Computed values

When the gas-phase reaction La(nPr)3 → La(nPr)2 + nPr is calculated with CCSD(T)//PBE0-D3(BJ) (remark: not checked against measurements), the bond dissociation enthalpy at 298 K is 273.1 kJ/mol. When the gas-phase reaction GaMe2(vinyl) → GaMe2 + vinyl is calculated with ωB97M-V//PBE0-D3(BJ) (remark: not checked against measurements), the bond dissociation enthalpy at 298 K is 353.7 kJ/mol, the Gibbs energy of reaction at 298 K and 1 bar is 304 kJ/mol, the Gibbs energy of reaction at 500 K and 1 bar is 269 kJ/mol and the Gibbs energy of reaction at 700 K and 1 bar is 234 kJ/mol. We ran PBE0-D3(BJ) on the gas-phase reaction Ga(NHtBu)3 → Ga(NHtBu)2 + NHtBu (remark: not checked against measurements) and found that its bond dissociation enthalpy at 298 K is 326.6 kJ/mol and its reaction entropy at 298 K and 1 bar is 210 J/(mol K). When the gas-phase reaction SeMe(NHtBu) → SeMe + NHtBu is calculated with ωB97M-V//PBE0-D3(BJ) (remark: not checked against measurements), the bond dissociation enthalpy at 298 K is 222.3 kJ/mol, the Gibbs energy of reaction at 298 K and 1 bar is 170 kJ/mol, the Gibbs energy of reaction at 500 K and 1 bar is 133 kJ/mol and the Gibbs energy of reaction at 700 K and 1 bar is 97 kJ/mol. We ran ωB97M-V//PBE0-D3(BJ) on the gas-phase reaction RhCp(CO)(NCMe) → RhCp(NCMe) + CO (NCMe: acetonitrile) (remark: not checked against measurements) and found that its bond dissociation enthalpy at 298 K is 195.9 kJ/mol, its Gibbs energy of reaction at 298 K and 1 bar is 146 kJ/mol, its Gibbs energy of reaction at 500 K and 1 bar is 111 kJ/mol and its Gibbs energy of reaction at 700 K and 1 bar is 76 kJ/mol. When the gas-phase reaction Ge(EtCp)2 → Ge(EtCp) + EtCp is calculated with r²SCAN-D4//PBE0-D3(BJ) (remark: not checked against measurements), the bond dissociation enthalpy at 298 K is 246.9 kJ/mol. When the gas-phase reaction MoCl4(PMe3)2 → MoCl4(PMe3) + PMe3 is calculated with r²SCAN-D4//PBE0-D3(BJ) (remark: this method missed its lab check), the bond dissociation enthalpy at 298 K is 124.9 kJ/mol. We ran ωB97M-V//PBE0-D3(BJ) on the gas-phase reaction MoCp(CO)2(NO) → MoCp(CO)(NO) + CO (remark: this method missed its lab check; a ground state's spin is unsure) and found that its bond dissociation enthalpy at 298 K is 199.1 kJ/mol, its Gibbs energy of reaction at 298 K and 1 bar is 152 kJ/mol, its Gibbs energy of reaction at 500 K and 1 bar is 119 kJ/mol and its Gibbs energy of reaction at 700 K and 1 bar is 86 kJ/mol. We ran ωB97M(2)//PBE0-D3(BJ) on the gas-phase reaction SiH3(NSi2H6) → SiH2(NSi2H6) + H (NSi2H6: disilylamido) and found that its bond dissociation enthalpy at 298 K is 384.3 kJ/mol. We ran r²SCAN-D4//PBE0-D3(BJ) on the gas-phase reaction GaEt3(C2H4) → GaEt3 + C2H4 (remark: this method missed its lab check; a ligand is only loosely held) and found that its bond dissociation enthalpy at 298 K is 27.5 kJ/mol. We ran r²SCAN-D4//PBE0-D3(BJ) on the gas-phase reaction InMe2Et → InMe2 + Et (remark: not checked against measurements) and found that its bond dissociation enthalpy at 298 K is 213.4 kJ/mol. We ran PBE0-D3(BJ) on the gas-phase reaction HfCp2(OMe)2 → HfCp2(OMe) + OMe (remark: not checked against measurements) and found that its bond dissociation enthalpy at 298 K is 392.5 kJ/mol and its reaction entropy at 298 K and 1 bar is 174 J/(mol K). We ran ωB97M-V//PBE0-D3(BJ) on the gas-phase reaction Ti(SiH3)(NMe2)3 → Ti(NMe2)3 + SiH3 (remark: not checked against measurements) and found that its bond dissociation enthalpy at 298 K is 235.1 kJ/mol, its Gibbs energy of reaction at 298 K and 1 bar is 186 kJ/mol, its Gibbs energy of reaction at 500 K and 1 bar is 152 kJ/mol and its Gibbs energy of reaction at 700 K and 1 bar is 118 kJ/mol. We ran ωB97M(2)//PBE0-D3(BJ) on the gas-phase reaction ZrPh4 → ZrPh3 + Ph (remark: not checked against measurements) and found that its bond dissociation enthalpy at 298 K is 353.5 kJ/mol. We ran r²SCAN-D4//PBE0-D3(BJ) on the gas-phase reaction SnCl2(OiPr)2 → SnCl(OiPr)2 + Cl and found that its bond dissociation enthalpy at 298 K is 351.5 kJ/mol. When the gas-phase reaction V(NtBu)(OtBu)3 → V(NtBu)(OtBu)2 + OtBu is calculated with ωB97M(2)//PBE0-D3(BJ) (remark: not checked against measurements), the bond dissociation enthalpy at 298 K is 389.5 kJ/mol. We ran r²SCAN-D4//PBE0-D3(BJ) on the gas-phase reaction Sb(SiMe3)Cl2 → SbCl2 + SiMe3 and found that its bond dissociation enthalpy at 298 K is 228.4 kJ/mol. We ran PBE0-D3(BJ) on the gas-phase reaction Pd(dmap)2 → Pd(dmap) + dmap (dmap: 1-dimethylamino-2-propoxo) (remark: not checked against measurements) and found that its bond dissociation enthalpy at 298 K is 379.1 kJ/mol and its reaction entropy at 298 K and 1 bar is 251 J/(mol K). We ran r²SCAN-D4//PBE0-D3(BJ) on the gas-phase reaction Pb(OMe)4 → Pb(OMe)3 + OMe (remark: not checked against measurements) and found that its bond dissociation enthalpy at 298 K is 128.7 kJ/mol. We ran r²SCAN-D4//PBE0-D3(BJ) on the gas-phase reaction SiH3(OPh) → SiH3 + OPh (remark: not checked against measurements) and found that its bond dissociation enthalpy at 298 K is 356.4 kJ/mol. We ran ωB97M-V//PBE0-D3(BJ) on the gas-phase reaction Zr(SiCl3)Cl3 → ZrCl3 + SiCl3 (remark: not checked against measurements) and found that its bond dissociation enthalpy at 298 K is 235.6 kJ/mol, its Gibbs energy of reaction at 298 K and 1 bar is 183 kJ/mol, its Gibbs energy of reaction at 500 K and 1 bar is 144 kJ/mol and its Gibbs energy of reaction at 700 K and 1 bar is 105 kJ/mol. We ran ωB97M(2)//PBE0-D3(BJ) on the gas-phase reaction Ba(dmamp)2 → Ba(dmamp) + dmamp (dmamp: 1-dimethylamino-2-methyl-2-propoxo) (remark: not checked against measurements) and found that its bond dissociation enthalpy at 298 K is 426.8 kJ/mol. We ran r²SCAN-D4//PBE0-D3(BJ) on the gas-phase reaction SiF4(PH3) → SiF4 + PH3 (remark: not checked against measurements; a ligand is only loosely held) and found that its bond dissociation enthalpy at 298 K is 3.8 kJ/mol. We ran r²SCAN-D4//PBE0-D3(BJ) on the gas-phase reaction SiCl4(NH2Me) → SiCl4 + MeNH2 (remark: not checked against measurements) and found that its bond dissociation enthalpy at 298 K is 22.9 kJ/mol.